Calculated properties

formula & space group & system & theory & remark & result \\
\hline
C15 NbCo$_2$ & - & Pt$_\text{Nb}$ center, site fraction 1/8 & PBEsol & - & DOS near E$_F$ (about ±0.4 eV) 1.462 states/eV per atom; spin polarisation in the vicinity of the Fermi level -9.16 %; net magnetic moment of the simulation cell (spin only) 4.467 Bohr magnetons; largest local spin magnetic moment μ$_{spin}$ 0.318 Bohr magnetons \\
Hf$_2$WAl$_2$Ga & C2/m, #12 & - & N12 & - & DOS near E$_F$ (about ±0.4 eV) 0.603 states/eV per atom; enthalpy of mixing ΔH$_{mix}$ from the R-3m end members Hf$_2$WAl$_3$ and Hf$_2$WGa$_3$ -5.124 meV atom⁻¹ \\
Sc3Si5 & P31m & Ge substituting for Si (6-fold site), 1 in 15 & rVV10 & - & DOS near E$_F$ (about ±0.4 eV) 0.384 states/eV per atom \\
Nb$_8$Rh & I4/mmm, #139 & neutral C$_\text{i}$ center, calculated in a cell of 27 atoms & HSE12s & - & DOS near E$_F$ (about ±0.4 eV) 0.695 states/eV per atom \\
Ta$_2$PtAl$_3$ & R-3m, #166 & - & SCAN & - & DOS near E$_F$ (about ±0.4 eV) 0.443 states/eV per atom \\
Pt3Al & Pm-3m & Pd substituting for Al, 12.5% Pd & MS0 & - & DOS near E$_F$ (about ±0.4 eV) 0.684 states/eV per atom \\
Hf$_6$ZrC$_3$N$_4$ & C2/m, #12 & neutral V$_\text{Hf}$ center (next to 6 C), calculated in a cell of 42 atoms & r²SCAN+SOC & - & DOS near E$_F$ (about ±0.4 eV) 0.219 states/eV per atom \\
Zr5CuSb3 & P63/mcm & - & r²SCAN+D3(BJ)+SOC & - & DOS near E$_F$ (about ±0.4 eV) 0.550 states/eV per atom \\
Hf$_2$PdAl$_3$ & P6$_3$/mmc, #194 & neutral Pd$_\text{Al}$ center, calculated in a cell of 36 atoms & PBEsol & - & DOS near E$_F$ (about ±0.4 eV) 0.796 states/eV per atom \\
Hf3Ni2Ge3 & Cmcm & Zr substituting for Hf (9-fold site), 8.33% Zr & PBEsol & - & DOS near E$_F$ (about ±0.4 eV) 0.536 states/eV per atom \\
PdV$_2$S$_2$Se$_4$ & C2/m, #12 & neutral v$_\text{Se}$ center (3-fold site), calculated in a cell of 27 atoms & SCAN+rVV10 & - & DOS near E$_F$ (about ±0.4 eV) 0.309 states/eV per atom; spin polarisation in the vicinity of the Fermi level 26.15 %; net magnetic moment of the simulation cell (spin only) 2.531 Bohr magnetons; largest local spin magnetic moment μ$_{spin}$ 1.043 Bohr magnetons \\
MoRu5 & Amm2 & Nb substituting for Mo, 1 in 6 & HSE06 & - & DOS near E$_F$ (about ±0.4 eV) 0.668 states/eV per atom \\
Zr$_2$AlC & R-3m, #166 & - & r2SCAN & - & DOS near E$_F$ (about ±0.4 eV) 0.350 states/eV per atom \\
SrRu$_2$IrGa$_4$ & R-3m, #166 & neutral Ru$_\text{Sr}$ center, calculated in a cell of 32 atoms & r²SCAN+SOC & - & DOS near E$_F$ (about ±0.4 eV) 0.593 states/eV per atom \\
Sc$_6$SbAs$_3$S$_2$ & P-1, #2 & neutral As$_\text{Sc}$ center (next to 3 As and 3 S), calculated in a cell of 36 atoms & PBEsol & - & DOS near E$_F$ (about ±0.4 eV) 0.328 states/eV per atom \\
strontium copper oxychloride (Sr$_2$CuO$_2$Cl$_2$) & I4/mmm, #139 & Te$_\text{Cl}$ center, site fraction 1/10 & PBEsol & doubtful & DOS near E$_F$ (about ±0.4 eV) 0.204 states/eV per atom \\
L12 NbRu$_3$ & - & Si$_\text{Ru}$ center, site fraction 1/24 & HSE12 & - & DOS near E$_F$ (about ±0.4 eV) 0.729 states/eV per atom \\
Ba$_4$SbS$_2$ & Cmcm, #63 & - & BEEF-vdW & - & DOS near E$_F$ (about ±0.4 eV) 0.568 states/eV per atom \\
AgCu$_2$Al & P4mm, #99 & neutral V$_\text{Cu}$ center (8-fold site), calculated in a cell of 32 atoms & BEEF-vdW & - & DOS near E$_F$ (about ±0.4 eV) 0.280 states/eV per atom \\
CoZnSb & F-43m, #216 & Pb$_\text{Sb}$ center, site fraction 1/8 & LDA & - & DOS near E$_F$ (about ±0.4 eV) 0.757 states/eV per atom \\
HfNb$_2$Al$_4$ & I4/mmm, #139 & - & PBEsol & - & DOS near E$_F$ (about ±0.4 eV) 0.428 states/eV per atom \\
HfZr$_2$Ti$_3$N$_6$ & P2/m, #10 & C$_\text{N}$ center (next to 4 Ti and 2 Zr), site fraction 1/12 & SG4 & - & DOS near E$_F$ (about ±0.4 eV) 0.397 states/eV per atom \\
TiFeSi & Pnma, #62 & neutral Fe$_\text{Si}$ center, calculated in a cell of 24 atoms & BEEF-vdW & - & DOS near E$_F$ (about ±0.4 eV) 0.780 states/eV per atom \\
MgZr$_2$In$_5$ & Pbam, #55 & Cd$_\text{In}$ center (site 2 of 3), site fraction 1/20 & HSE12s & - & DOS near E$_F$ (about ±0.4 eV) 0.316 states/eV per atom \\
Ti$_4$Rh$_2$Pt$_2$Cu$_3$AgAl$_4$ & I-42m, #121 & - & r2SCAN & - & DOS near E$_F$ (about ±0.4 eV) 0.540 states/eV per atom; enthalpy of mixing ΔH$_{mix}$ from the P-4m2 end members Ti$_2$RhPtCu$_2$Al$_2$ and Ti$_2$RhPtAg$_2$Al$_2$ 7.210 meV atom⁻¹ \\
Y$_2$ScGa$_2$ & P4/mbm, #127 & Gd$_\text{Y}$ center, site fraction 1/12 & HSEsol & - & DOS near E$_F$ (about ±0.4 eV) 0.671 states/eV per atom; spin polarisation in the vicinity of the Fermi level -2.21 %; net magnetic moment of the simulation cell (spin only) 7.214 Bohr magnetons; largest local spin magnetic moment μ$_{spin}$ 7.198 Bohr magnetons \\
ZrCoC & P-62m, #189 & neutral C$_\text{i}$ center, calculated in a cell of 27 atoms & BEEF-vdW & - & DOS near E$_F$ (about ±0.4 eV) 0.458 states/eV per atom; spin polarisation in the vicinity of the Fermi level -25.67 %; net magnetic moment of the simulation cell (spin only) 7.144 Bohr magnetons; largest local spin magnetic moment μ$_{spin}$ 1.036 Bohr magnetons \\
Ca$_2$MgZn$_3$ & R-3m, #166 & neutral Ca$_\text{Mg}$ center, calculated in a cell of 24 atoms & r2SCAN & - & DOS near E$_F$ (about ±0.4 eV) 0.559 states/eV per atom \\
HfNbCSn & P-3m1, #164 & - & HISS & - & DOS near E$_F$ (about ±0.4 eV) 0.285 states/eV per atom \\
HfTiNi$_2$Ge$_4$ & P4mm, #99 & Ta$_\text{Hf}$ center, site fraction 1/4 & HISS & - & DOS near E$_F$ (about ±0.4 eV) 0.451 states/eV per atom \\
CaMg14Zr & P4/mmm & neutral Mg vacancy (site 1 of 5), 32-atom cell & LDA & - & DOS near E$_F$ (about ±0.4 eV) 0.609 states/eV per atom \\
Rb$_2$PdAgF$_6$ & I4/mmm, #139 & neutral V$_\text{F}$ center (site 2 of 2), calculated in a cell of 30 atoms & WC & - & DOS near E$_F$ (about ±0.4 eV) 0.240 states/eV per atom \\